When Li2PdO2 (Immm) is measured, the density is 4.85 g/cm³ (Li2CuO2 type, single crystal, X-ray density, single-crystal X-ray diffraction). Within r2SCAN+rVV10, Li2PdO2 in Immm is found to have a density of 4.97 g/cc, an E_compound − E_competing phases of -22 meV atom⁻¹ and a cohesive energy of 4.19 eV atom⁻¹.
RbAu2Br7 in C2/c was studied in r2SCAN+rVV10, where its E_form equals -0.6 eV atom⁻¹.
Within r2SCAN+rVV10, AlHSe in P3m1 is found to have an E_form of -0.5 eV atom⁻¹.
Mn3Pd7O20 in P2/m was studied in r2SCAN+U (remark: the magnetic order is undecided), where its largest atomic magnetic moment equals 2.75 μB, its net magnetization equals 0.31 T and its ferromagnetic stabilization energy relative to the lowest competing magnetic order equals 0.0 meV per magnetic atom.
chalcopyrite AgAlS2 was studied in HSE06 hybrid DFT, where its magnetic moment equals 0.0 Bohr magnetons per atom.
Within rev-vdW-DF2, CdI2-type SiS2 is found to have a calculated bandgap of 1.3 eV.
Li2MnSiO4 in I-42m was studied in r2SCAN+U, where its magnetic moment equals 0.0 Bohr magnetons per atom.
Within r2SCAN+U, Y3Mn2As2F7 in Imm2 is found to have a volume of 16 Å3/atom.